First-principles data

Co3Zn2B2 in Cmmm
functional: GGA-PBEsol
softest optical mode frequency at q = 0 (negative if unstable): 109.0 cm^-1